Relaxed structures from a DFT study of Al on Si's site next to Al on Si's site in Si2N2O (Cmc21)

They can include metastable forms and reference structures, such as a clean host or a free molecule. Learned potentials proposed many of the starting structures, and made any amorphous part.

A periodic cell (Al2N64O32Si62, charge -1, net moment 1 μB), relaxed in DD-r2SCAN (31.1% exact exchange):
160
Lattice="-4.4162 -8.2106 -9.6588 4.4162 8.2106 -9.6588 13.2486 2.7369 0" pbc="T T T"
N 1.929 -0.676 -17.65
N 6.365 2.058 -17.651
N 11.318 2.052 -17.661
O 8.847 1.15 -17.144
O 13.253 3.88 -17.143
Si 1.567 0.824 -16.897
Si 7.288 0.826 -16.891
Si 10.406 0.812 -16.905
Si 11.691 3.552 -16.917
N 10.778 0.653 -15.251
N 11.297 3.4 -15.265
N 2.472 -2.055 -15.237
N 1.951 0.686 -15.237
N 6.931 0.691 -15.223
N 2.507 3.415 -15.234
N 6.353 3.422 -15.241
O -0.001 -1.114 -14.762
O 4.445 1.587 -14.776
O 8.831 -1.155 -14.731
O 8.818 4.336 -14.727
Si 10.382 4.656 -14.571
Si 1.556 -0.812 -14.487
Si 7.274 -0.822 -14.481
Si 10.395 -0.838 -14.485
Si 2.891 1.912 -14.493
Si 5.995 1.919 -14.491
Si 11.676 1.899 -14.48
Si 7.254 4.666 -14.483
N 10.723 4.821 -12.893
N 2.471 -3.409 -12.823
N 6.322 -3.421 -12.817
N 1.94 -0.673 -12.829
N 6.894 -0.679 -12.82
N 10.739 -0.721 -12.815
N 2.593 2.05 -12.821
N 11.315 1.984 -12.847
N 6.341 2.063 -12.821
N 6.879 4.8 -12.827
N 15.165 7.52 -12.821
O 13.354 4.002 -12.395
O 8.68 6.746 -12.377
O -0.006 -4.352 -12.314
O 4.409 -1.592 -12.305
O 8.83 1.122 -12.305
O 4.421 3.928 -12.296
Si -1.57 -4.671 -12.072
Si 1.561 -4.654 -12.074
Si 2.844 -1.909 -12.074
Si 5.97 -1.913 -12.074
Si 7.269 0.825 -12.074
Si 10.404 0.806 -12.075
Si 1.6 0.851 -12.093
Si 2.868 3.563 -12.073
Si 5.974 3.567 -12.07
Si 7.193 6.325 -12.084
Al 11.768 3.539 -12.024
Al 10.3 6.433 -12.021
N -1.933 -4.809 -10.405
N 1.93 -4.798 -10.408
N 6.875 -4.804 -10.413
N 2.471 -2.06 -10.411
N 6.348 -2.061 -10.413
N 1.948 0.67 -10.417
N 6.895 0.677 -10.413
N 10.767 0.666 -10.398
N 2.484 3.405 -10.412
N 6.35 3.413 -10.41
N 6.854 6.142 -10.411
N 11.331 8.884 -10.41
N 15.204 8.872 -10.412
N 11.308 3.414 -10.289
N 10.737 6.159 -10.291
O 0.009 -6.621 -9.888
O 4.407 -3.867 -9.897
O 8.833 -1.152 -9.896
O -0.01 -1.15 -9.885
O 4.419 1.597 -9.889
O 8.822 4.338 -9.884
O 4.409 7.093 -9.898
O 13.253 7.08 -9.88
Si -1.556 -6.308 -9.658
Si 1.577 -6.309 -9.66
Si 2.842 -3.557 -9.66
Si 5.971 -3.561 -9.664
Si 1.549 -0.821 -9.665
Si 7.272 -0.824 -9.67
Si 10.398 -0.83 -9.655
Si 2.852 1.905 -9.659
Si 5.981 1.916 -9.662
Si 7.267 4.656 -9.66
Si 5.972 7.388 -9.653
Si 14.814 7.377 -9.66
Si 16.095 10.121 -9.663
Si 11.67 1.918 -9.625
Si 10.395 4.654 -9.608
Si 11.68 7.372 -9.633
N -1.927 -6.158 -7.993
N 2.479 -3.41 -7.995
N 6.353 -3.415 -8.004
N 1.93 -0.674 -7.998
N 6.892 -0.669 -8.013
N 10.763 -0.694 -7.986
N 2.476 2.054 -7.996
N 6.359 2.068 -8.003
N 6.893 4.804 -7.992
N 11.335 7.536 -7.956
N 15.19 7.524 -7.998
N 11.336 2.027 -7.944
N 10.72 4.778 -7.923
O 0.005 -4.341 -7.492
O 4.415 -1.602 -7.484
O 8.837 1.129 -7.501
O 4.415 3.865 -7.486
O 13.237 3.881 -7.465
O 8.827 6.64 -7.465
Si 5.985 -1.905 -7.263
Si 7.274 0.83 -7.26
Si -1.556 -4.658 -7.243
Si 1.568 -4.653 -7.247
Si 2.847 -1.907 -7.245
Si 1.551 0.824 -7.244
Si 10.395 0.807 -7.229
Si 2.853 3.552 -7.242
Si 5.981 3.564 -7.245
Si 11.672 3.551 -7.224
Si 7.268 6.302 -7.239
Si 10.39 6.303 -7.226
N 2.471 -2.049 -5.58
N 6.37 -2.049 -5.607
N 1.93 0.674 -5.581
N 6.905 0.689 -5.605
N 10.745 0.674 -5.561
N 2.484 3.4 -5.578
N 6.343 3.418 -5.58
N 11.308 3.417 -5.555
N 10.75 6.165 -5.556
O 8.845 -1.157 -5.138
O -0.022 -1.149 -5.147
O 4.423 1.591 -5.065
O 8.819 4.338 -5.069
Si 1.525 -0.822 -4.839
Si 7.293 -0.804 -4.84
Si 10.393 -0.837 -4.831
Si 2.859 1.899 -4.826
Si 5.989 1.909 -4.828
Si 11.68 1.91 -4.832
Si 7.257 4.655 -4.828
Si 10.38 4.655 -4.825
N 1.784 -0.69 -3.16
N 6.995 -0.626 -3.203
N 2.487 2.032 -3.163
N 11.362 2.048 -3.158
N 6.371 2.068 -3.168
O 8.873 1.225 -2.622
O 13.226 3.957 -2.62
Si 1.528 0.828 -2.411
Si 7.316 0.835 -2.421
Si 10.416 0.825 -2.412
Si 11.677 3.567 -2.413
N 1.934 0.674 -0.752

A periodic cell (Al2N64O32Si62, net moment 2 μB), relaxed in r2SCAN:
160
Lattice="-4.4423 -8.2515 -9.7119 4.4423 8.2515 -9.7119 13.327 2.7505 0" pbc="T T T"
N 11.38 2.065 -17.755
N 1.934 -0.677 -17.742
N 6.393 2.062 -17.747
O 8.893 1.149 -17.262
O 13.329 3.914 -17.252
Si 1.572 0.835 -16.987
Si 7.327 0.832 -16.98
Si 10.463 0.815 -17.002
Si 11.76 3.576 -17.013
N 2.498 -2.062 -15.316
N 1.949 0.693 -15.316
N 6.978 0.691 -15.305
N 10.827 0.658 -15.336
N 2.535 3.435 -15.315
N 6.383 3.439 -15.321
N 11.376 3.42 -15.348
O 4.471 1.572 -14.866
O 8.884 -1.182 -14.822
O -0.002 -1.143 -14.848
O 8.873 4.336 -14.826
Si 1.564 -0.818 -14.565
Si 7.321 -0.831 -14.556
Si 10.455 -0.848 -14.568
Si 2.911 1.919 -14.573
Si 6.027 1.924 -14.569
Si 11.746 1.903 -14.573
Si 7.302 4.686 -14.565
Si 10.445 4.677 -14.65
N 10.778 4.839 -12.971
N 2.496 -3.431 -12.891
N 6.35 -3.439 -12.883
N 1.941 -0.678 -12.895
N 6.944 -0.684 -12.887
N 10.8 -0.725 -12.886
N 11.385 1.993 -12.924
N 2.614 2.059 -12.891
N 6.378 2.071 -12.892
N 6.942 4.826 -12.894
N 15.253 7.556 -12.888
O -0.003 -4.358 -12.389
O 4.434 -1.58 -12.38
O 8.886 1.147 -12.374
O 4.456 3.965 -12.374
O 13.434 4.04 -12.409
O 8.733 6.822 -12.36
Si 1.619 0.857 -12.151
Si -1.574 -4.694 -12.139
Si 1.57 -4.676 -12.141
Si 2.863 -1.918 -12.141
Si 6.002 -1.919 -12.138
Si 7.315 0.829 -12.139
Si 10.463 0.807 -12.149
Si 2.895 3.582 -12.142
Si 6.017 3.587 -12.141
Al 11.827 3.566 -12.126
Si 7.227 6.362 -12.141
Al 10.365 6.446 -12.125
N -1.935 -4.825 -10.46
N 1.94 -4.829 -10.464
N 6.919 -4.822 -10.468
N 2.487 -2.075 -10.467
N 6.379 -2.066 -10.466
N 1.98 0.674 -10.47
N 6.949 0.684 -10.467
N 10.838 0.676 -10.457
N 2.518 3.423 -10.469
N 6.394 3.429 -10.469
N 6.864 6.175 -10.465
N 11.386 8.913 -10.468
N 15.289 8.918 -10.466
N 11.324 3.416 -10.365
N 10.877 6.152 -10.37
O 0.003 -6.675 -9.952
O 4.432 -3.904 -9.963
O 8.888 -1.165 -9.965
O -0.001 -1.123 -9.966
O 4.457 1.593 -9.95
O 8.863 4.419 -9.966
O 4.425 7.12 -9.952
O 13.347 7.097 -9.947
Si -1.569 -6.338 -9.709
Si 1.572 -6.34 -9.711
Si 2.863 -3.58 -9.712
Si 6.002 -3.577 -9.716
Si 1.577 -0.821 -9.717
Si 7.318 -0.829 -9.722
Si 10.456 -0.838 -9.704
Si 2.887 1.915 -9.708
Si 6.025 1.922 -9.711
Si 11.757 1.908 -9.666
Si 7.279 4.691 -9.709
Si 5.99 7.436 -9.7
Si 11.788 7.423 -9.674
Si 14.926 7.412 -9.713
Si 16.183 10.177 -9.713
Si 10.43 4.662 -9.637
N 6.947 -0.673 -8.053
N -1.934 -6.188 -8.035
N 2.503 -3.432 -8.036
N 6.381 -3.431 -8.046
N 1.931 -0.682 -8.038
N 10.823 -0.695 -8.028
N 11.419 2.036 -7.985
N 2.504 2.062 -8.037
N 6.396 2.079 -8.043
N 6.94 4.826 -8.03
N 10.774 4.791 -7.961
N 11.398 7.564 -8.006
N 15.28 7.558 -8.04
O 8.896 1.16 -7.557
O 0.007 -4.347 -7.549
O 4.44 -1.588 -7.541
O 4.445 3.902 -7.539
O 13.317 3.924 -7.528
O 8.88 6.68 -7.53
Si -1.561 -4.678 -7.282
Si 1.574 -4.673 -7.284
Si 2.869 -1.916 -7.284
Si 6.017 -1.909 -7.306
Si 1.562 0.83 -7.284
Si 7.325 0.837 -7.3
Si 10.455 0.812 -7.264
Si 2.878 3.569 -7.279
Si 6.015 3.581 -7.28
Si 11.754 3.566 -7.25
Si 7.308 6.338 -7.276
Si 10.442 6.33 -7.253
N 2.498 -2.057 -5.608
N 6.396 -2.054 -5.638
N 1.931 0.681 -5.61
N 6.962 0.695 -5.633
N 10.802 0.679 -5.587
N 2.511 3.419 -5.606
N 6.373 3.436 -5.606
N 11.386 3.435 -5.579
N 10.808 6.194 -5.583
O -0.021 -1.176 -5.182
O 8.903 -1.186 -5.17
O 4.45 1.574 -5.101
O 8.873 4.34 -5.112
Si 1.534 -0.829 -4.868
Si 7.345 -0.814 -4.879
Si 10.458 -0.845 -4.855
Si 2.879 1.905 -4.853
Si 6.022 1.914 -4.858
Si 11.753 1.914 -4.853
Si 7.304 4.676 -4.855
Si 10.439 4.672 -4.845
N 1.796 -0.692 -3.179
N 7.038 -0.633 -3.226
N 2.509 2.042 -3.178
N 6.401 2.072 -3.184
N 11.431 2.058 -3.171
O 8.924 1.238 -2.628
O 13.302 3.99 -2.648
Si 1.533 0.837 -2.426
Si 7.36 0.841 -2.441
Si 10.479 0.828 -2.424
Si 11.746 3.588 -2.424
N 1.932 0.684 -0.754

A periodic cell (Al2N64O32Si62, charge +1, net moment 3 μB), relaxed in HSEsol:
160
Lattice="-4.4282 -8.2274 -9.672 4.4282 8.2274 -9.672 13.2845 2.7425 0" pbc="T T T"
N 1.923 -0.672 -17.669
N 6.367 2.058 -17.676
N 11.327 2.058 -17.682
O 8.847 1.124 -17.198
O 13.278 3.888 -17.166
Si 10.41 0.805 -16.957
Si 11.712 3.569 -16.963
Si 1.563 0.831 -16.917
Si 7.285 0.833 -16.907
N 2.471 -2.062 -15.258
N 10.783 0.655 -15.287
N 2.522 3.42 -15.251
N 6.365 3.426 -15.262
N 11.327 3.408 -15.289
N 1.934 0.684 -15.25
N 6.947 0.688 -15.24
O 4.45 1.571 -14.807
O -0.009 -1.152 -14.679
O 8.86 -1.161 -14.732
O 8.839 4.327 -14.739
Si 11.707 1.893 -14.588
Si 10.399 4.673 -14.612
Si 10.427 -0.853 -14.52
Si 1.578 -0.818 -14.49
Si 7.295 -0.824 -14.492
Si 2.896 1.912 -14.515
Si 5.998 1.921 -14.513
Si 7.265 4.675 -14.505
N 11.296 1.99 -12.881
N 10.745 4.807 -12.921
N 2.495 -3.424 -12.839
N 6.341 -3.427 -12.828
N 1.969 -0.68 -12.838
N 6.924 -0.676 -12.829
N 10.812 -0.699 -12.841
N 2.601 2.055 -12.84
N 6.354 2.074 -12.843
N 6.905 4.817 -12.842
N 15.2 7.532 -12.835
O 13.403 3.965 -12.412
O 0.009 -4.35 -12.337
O 4.433 -1.587 -12.318
O 8.853 1.158 -12.349
O 4.436 3.949 -12.322
O 8.708 6.766 -12.291
Si -1.544 -4.692 -12.081
Si 1.579 -4.666 -12.092
Si 2.871 -1.923 -12.084
Si 5.993 -1.917 -12.084
Si 10.373 0.747 -12.052
Si 1.638 0.842 -12.105
Si 7.268 0.835 -12.092
Si 2.883 3.572 -12.095
Si 5.989 3.582 -12.09
Si 7.192 6.342 -12.087
Al 10.337 6.444 -12.115
Al 11.819 3.593 -12.022
N -1.928 -4.813 -10.417
N 1.943 -4.821 -10.422
N 6.888 -4.812 -10.423
N 2.473 -2.074 -10.424
N 6.376 -2.062 -10.422
N 1.968 0.67 -10.429
N 6.932 0.687 -10.427
N 10.807 0.673 -10.409
N 2.505 3.404 -10.43
N 6.378 3.418 -10.428
N 6.827 6.161 -10.422
N 11.334 8.876 -10.429
N 15.231 8.885 -10.42
N 11.299 3.417 -10.313
N 10.86 6.121 -10.334
O -0.002 -6.65 -9.913
O 4.418 -3.877 -9.923
O -0.008 -1.119 -9.942
O 8.87 -1.138 -9.933
O 4.445 1.59 -9.911
O 8.827 4.449 -9.922
O 4.401 7.107 -9.905
O 13.298 7.052 -9.915
Si -1.568 -6.325 -9.666
Si 1.56 -6.319 -9.671
Si 2.854 -3.571 -9.67
Si 5.981 -3.564 -9.681
Si 1.567 -0.823 -9.681
Si 7.302 -0.823 -9.684
Si 10.433 -0.843 -9.651
Si 2.879 1.904 -9.671
Si 6.005 1.92 -9.672
Si 7.239 4.686 -9.669
Si 5.961 7.417 -9.66
Si 14.879 7.378 -9.681
Si 16.123 10.144 -9.678
Si 11.721 1.913 -9.617
Si 10.38 4.602 -9.566
Si 11.774 7.437 -9.614
N -1.94 -6.167 -8
N 2.493 -3.422 -8.002
N 6.356 -3.415 -8.013
N 1.921 -0.681 -8.009
N 6.926 -0.666 -8.023
N 10.798 -0.688 -7.99
N 11.373 2.038 -7.951
N 2.491 2.054 -8.008
N 6.38 2.077 -8.012
N 6.908 4.815 -7.998
N 11.341 7.542 -7.974
N 15.225 7.529 -8.012
N 10.74 4.78 -7.917
O 0.005 -4.343 -7.518
O 4.424 -1.586 -7.505
O 8.87 1.149 -7.523
O 4.429 3.884 -7.504
O 13.273 3.908 -7.492
O 8.845 6.652 -7.491
Si 1.567 -4.657 -7.257
Si 2.856 -1.91 -7.258
Si 5.994 -1.894 -7.284
Si 1.556 0.826 -7.258
Si 7.303 0.839 -7.273
Si 2.869 3.553 -7.258
Si -1.554 -4.666 -7.248
Si 10.422 0.811 -7.228
Si 5.994 3.57 -7.25
Si 11.721 3.556 -7.209
Si 7.276 6.32 -7.249
Si 10.399 6.31 -7.211
N 2.487 -2.052 -5.587
N 6.38 -2.048 -5.617
N 1.932 0.679 -5.591
N 6.933 0.691 -5.614
N 10.777 0.676 -5.562
N 2.503 3.409 -5.587
N 6.359 3.423 -5.584
N 10.786 6.174 -5.556
N 11.347 3.421 -5.55
O -0.017 -1.159 -5.155
O 8.879 -1.175 -5.162
O 4.437 1.581 -5.074
O 8.848 4.349 -5.095
Si 1.533 -0.822 -4.85
Si 7.333 -0.805 -4.87
Si 10.428 -0.842 -4.837
Si 2.871 1.897 -4.835
Si 6.004 1.91 -4.839
Si 11.72 1.908 -4.827
Si 7.283 4.66 -4.836
Si 10.409 4.658 -4.82
N 1.808 -0.679 -3.17
N 7.036 -0.636 -3.217
N 2.49 2.048 -3.168
N 6.383 2.061 -3.172
N 11.393 2.05 -3.153
O 8.895 1.232 -2.609
O 13.26 3.969 -2.633
Si 1.527 0.836 -2.415
Si 7.34 0.841 -2.435
Si 10.444 0.825 -2.415
Si 11.71 3.574 -2.412
N 1.924 0.682 -0.75

A periodic cell (Al2N64O32Si62, net moment 2 μB), relaxed in HSEsol:
160
Lattice="-4.4282 -8.2274 -9.672 4.4282 8.2274 -9.672 13.2845 2.7425 0" pbc="T T T"
N 1.93 -0.673 -17.671
N 6.377 2.06 -17.675
N 11.329 2.059 -17.684
O 8.858 1.122 -17.192
O 13.285 3.888 -17.178
Si 1.566 0.832 -16.918
Si 7.297 0.833 -16.905
Si 10.427 0.808 -16.933
Si 11.721 3.56 -16.946
N 2.485 -2.057 -15.255
N 1.95 0.689 -15.256
N 10.798 0.651 -15.276
N 2.523 3.423 -15.255
N 6.374 3.427 -15.259
N 11.334 3.403 -15.288
N 6.946 0.686 -15.242
O 8.853 -1.166 -14.759
O -0.001 -1.128 -14.789
O 4.458 1.582 -14.804
O 8.847 4.34 -14.746
Si 10.416 4.658 -14.601
Si 1.559 -0.814 -14.507
Si 7.297 -0.827 -14.493
Si 10.42 -0.845 -14.506
Si 2.902 1.914 -14.516
Si 6.008 1.921 -14.507
Si 11.71 1.893 -14.513
Si 7.278 4.675 -14.503
N 11.345 1.985 -12.874
N 10.76 4.824 -12.918
N 2.482 -3.42 -12.84
N 6.336 -3.427 -12.83
N 1.942 -0.674 -12.845
N 6.914 -0.679 -12.833
N 10.768 -0.723 -12.834
N 2.606 2.055 -12.841
N 6.364 2.068 -12.838
N 6.914 4.816 -12.84
N 15.211 7.535 -12.838
O 13.395 4.022 -12.381
O -0.004 -4.357 -12.336
O 4.42 -1.589 -12.324
O 8.857 1.131 -12.326
O 4.445 3.945 -12.318
O 8.704 6.789 -12.273
Si -1.571 -4.68 -12.09
Si 1.564 -4.662 -12.092
Si 2.853 -1.913 -12.092
Si 5.983 -1.915 -12.086
Si 7.293 0.827 -12.088
Si 10.43 0.803 -12.097
Si 1.615 0.854 -12.107
Al 11.804 3.536 -12.071
Si 2.889 3.57 -12.096
Si 6 3.576 -12.089
Si 7.195 6.343 -12.084
Al 10.333 6.438 -12.112
N -1.933 -4.812 -10.419
N 1.939 -4.817 -10.423
N 6.885 -4.812 -10.427
N 2.473 -2.071 -10.427
N 6.366 -2.063 -10.423
N 1.973 0.67 -10.432
N 6.924 0.679 -10.424
N 10.802 0.677 -10.415
N 2.506 3.408 -10.431
N 6.385 3.415 -10.426
N 6.822 6.156 -10.42
N 11.338 8.882 -10.428
N 15.237 8.887 -10.423
N 11.312 3.423 -10.322
N 10.861 6.127 -10.332
O 0 -6.648 -9.908
O 4.417 -3.88 -9.916
O 8.863 -1.153 -9.917
O -0.002 -1.122 -9.917
O 4.444 1.598 -9.907
O 8.833 4.454 -9.919
O 4.402 7.113 -9.907
O 13.302 7.062 -9.913
Si -1.569 -6.318 -9.671
Si 1.562 -6.316 -9.669
Si 2.851 -3.567 -9.673
Si 5.982 -3.565 -9.676
Si 1.568 -0.819 -9.68
Si 7.298 -0.827 -9.682
Si 10.428 -0.829 -9.668
Si 2.877 1.906 -9.672
Si 6.007 1.916 -9.672
Si 7.245 4.684 -9.668
Si 5.963 7.417 -9.659
Si 14.883 7.384 -9.677
Si 16.123 10.147 -9.674
Si 11.718 1.911 -9.634
Si 10.393 4.603 -9.579
Si 11.775 7.437 -9.617
N -1.936 -6.166 -8.004
N 2.489 -3.419 -8.004
N 6.366 -3.42 -8.012
N 1.933 -0.678 -8.008
N 6.92 -0.669 -8.02
N 10.799 -0.687 -7.998
N 11.37 2.04 -7.959
N 2.489 2.057 -8.009
N 6.381 2.075 -8.011
N 6.909 4.814 -7.996
N 11.344 7.545 -7.975
N 15.231 7.533 -8.011
N 10.744 4.781 -7.923
O 0.008 -4.347 -7.513
O 4.428 -1.596 -7.499
O 8.867 1.146 -7.519
O 4.428 3.878 -7.502
O 13.276 3.903 -7.487
O 8.848 6.649 -7.5
Si -1.557 -4.664 -7.255
Si 1.571 -4.658 -7.254
Si 2.859 -1.911 -7.255
Si 6 -1.905 -7.276
Si 1.56 0.826 -7.256
Si 7.301 0.835 -7.271
Si 2.865 3.555 -7.25
Si 10.424 0.811 -7.237
Si 5.993 3.569 -7.249
Si 11.72 3.554 -7.217
Si 7.28 6.32 -7.247
Si 10.403 6.309 -7.217
N 2.485 -2.054 -5.586
N 6.387 -2.052 -5.613
N 1.935 0.675 -5.59
N 6.932 0.691 -5.611
N 10.778 0.677 -5.568
N 2.493 3.405 -5.585
N 6.359 3.423 -5.584
N 11.344 3.423 -5.555
N 10.778 6.175 -5.558
O -0.018 -1.157 -5.157
O 8.88 -1.167 -5.154
O 4.436 1.583 -5.076
O 8.845 4.34 -5.088
Si 7.329 -0.808 -4.865
Si 1.532 -0.824 -4.849
Si 10.43 -0.84 -4.839
Si 2.868 1.901 -4.833
Si 6.003 1.911 -4.838
Si 11.718 1.91 -4.833
Si 7.28 4.664 -4.835
Si 10.406 4.659 -4.823
N 1.8 -0.685 -3.169
N 7.028 -0.631 -3.215
N 2.495 2.038 -3.166
N 6.384 2.066 -3.171
N 11.39 2.053 -3.158
O 8.895 1.227 -2.611
O 13.259 3.966 -2.632
Si 1.528 0.835 -2.416
Si 7.337 0.842 -2.435
Si 10.446 0.824 -2.416
Si 11.707 3.576 -2.413
N 1.928 0.68 -0.752

A periodic cell (Al2N64O32Si62, charge -1, net moment 1 μB), relaxed in HSEsol:
160
Lattice="-4.4282 -8.2274 -9.672 4.4282 8.2274 -9.672 13.2845 2.7425 0" pbc="T T T"
N 1.934 -0.677 -17.673
N 6.383 2.063 -17.674
N 11.349 2.057 -17.685
O 8.871 1.157 -17.17
O 13.289 3.891 -17.17
Si 1.571 0.826 -16.92
Si 7.309 0.828 -16.913
Si 10.433 0.815 -16.928
Si 11.724 3.56 -16.94
N 2.476 -2.061 -15.256
N 1.957 0.686 -15.257
N 10.808 0.655 -15.271
N 2.513 3.422 -15.253
N 6.373 3.429 -15.261
N 11.327 3.407 -15.286
N 6.95 0.692 -15.242
O 8.856 -1.159 -14.753
O -0.002 -1.118 -14.782
O 4.457 1.589 -14.802
O 8.844 4.341 -14.746
Si 10.413 4.666 -14.584
Si 1.559 -0.814 -14.506
Si 7.295 -0.824 -14.5
Si 10.423 -0.839 -14.504
Si 2.9 1.915 -14.513
Si 6.011 1.923 -14.51
Si 11.707 1.904 -14.5
Si 7.276 4.675 -14.501
N 11.341 1.995 -12.864
N 10.762 4.836 -12.91
N 2.478 -3.417 -12.839
N 6.34 -3.428 -12.834
N 1.948 -0.674 -12.845
N 6.912 -0.679 -12.836
N 10.77 -0.719 -12.831
N 2.603 2.054 -12.837
N 6.357 2.067 -12.838
N 6.896 4.81 -12.843
N 15.206 7.535 -12.838
O 13.394 4.01 -12.416
O 8.704 6.761 -12.402
O -0.005 -4.358 -12.334
O 4.422 -1.594 -12.324
O 8.853 1.128 -12.325
O 4.432 3.941 -12.315
Si -1.573 -4.679 -12.088
Si 1.565 -4.664 -12.09
Si 2.853 -1.913 -12.09
Si 5.986 -1.917 -12.091
Si 7.288 0.827 -12.09
Si 10.43 0.81 -12.09
Si 1.607 0.853 -12.109
Si 2.876 3.57 -12.088
Si 5.989 3.575 -12.086
Si 7.213 6.338 -12.1
Al 11.801 3.554 -12.042
Al 10.325 6.44 -12.039
N -1.938 -4.818 -10.418
N 1.936 -4.809 -10.421
N 6.893 -4.815 -10.427
N 2.477 -2.065 -10.424
N 6.367 -2.067 -10.426
N 1.955 0.67 -10.43
N 6.913 0.678 -10.426
N 10.796 0.668 -10.412
N 2.489 3.411 -10.426
N 6.367 3.42 -10.423
N 6.873 6.154 -10.424
N 11.361 8.902 -10.423
N 15.245 8.889 -10.425
N 11.341 3.423 -10.303
N 10.762 6.172 -10.303
O 0.008 -6.638 -9.904
O 4.419 -3.879 -9.914
O -0.01 -1.155 -9.902
O 8.857 -1.156 -9.913
O 4.431 1.597 -9.905
O 8.846 4.341 -9.9
O 4.422 7.105 -9.916
O 13.287 7.091 -9.898
Si -1.559 -6.321 -9.671
Si 1.58 -6.323 -9.673
Si 2.851 -3.565 -9.673
Si 5.986 -3.569 -9.677
Si 1.552 -0.823 -9.678
Si 7.293 -0.826 -9.683
Si 10.426 -0.831 -9.668
Si 2.861 1.908 -9.672
Si 5.997 1.92 -9.674
Si 7.288 4.664 -9.672
Si 5.988 7.403 -9.666
Si 14.852 7.391 -9.673
Si 16.14 10.14 -9.676
Si 11.703 1.922 -9.638
Si 10.422 4.663 -9.62
Si 11.711 7.386 -9.646
N -1.933 -6.17 -8.003
N 2.485 -3.417 -8.004
N 6.371 -3.422 -8.014
N 1.935 -0.675 -8.008
N 6.91 -0.67 -8.023
N 10.792 -0.694 -7.996
N 11.367 2.031 -7.954
N 2.482 2.059 -8.005
N 6.376 2.073 -8.012
N 6.911 4.814 -8.002
N 15.231 7.54 -8.008
N 11.366 7.552 -7.966
N 10.749 4.788 -7.932
O 0.005 -4.347 -7.504
O 4.426 -1.603 -7.499
O 8.861 1.134 -7.515
O 4.427 3.876 -7.499
O 13.272 3.893 -7.478
O 8.851 6.657 -7.477
Si -1.56 -4.667 -7.252
Si 1.571 -4.662 -7.256
Si 2.855 -1.911 -7.254
Si 6 -1.909 -7.273
Si 1.554 0.826 -7.253
Si 7.294 0.832 -7.27
Si 2.861 3.56 -7.251
Si 5.996 3.572 -7.254
Si 10.422 0.809 -7.238
Si 11.704 3.558 -7.233
Si 7.289 6.316 -7.248
Si 10.417 6.316 -7.236
N 2.478 -2.054 -5.586
N 6.386 -2.053 -5.615
N 1.936 0.675 -5.587
N 6.923 0.689 -5.612
N 10.774 0.674 -5.567
N 2.49 3.407 -5.584
N 6.36 3.423 -5.587
N 11.338 3.423 -5.561
N 10.78 6.177 -5.563
O -0.021 -1.155 -5.159
O 8.868 -1.162 -5.147
O 4.435 1.591 -5.074
O 8.843 4.344 -5.08
Si 1.529 -0.824 -4.845
Si 7.312 -0.808 -4.847
Si 10.419 -0.839 -4.836
Si 2.867 1.903 -4.832
Si 6.004 1.912 -4.834
Si 11.712 1.913 -4.839
Si 7.277 4.664 -4.835
Si 10.408 4.664 -4.832
N 1.788 -0.691 -3.163
N 7.009 -0.628 -3.207
N 2.492 2.038 -3.166
N 6.389 2.072 -3.171
N 11.392 2.052 -3.161
O 8.897 1.229 -2.628
O 13.261 3.969 -2.626
Si 1.531 0.831 -2.413
Si 7.336 0.836 -2.423
Si 10.443 0.826 -2.415
Si 11.709 3.574 -2.416
N 1.939 0.675 -0.752
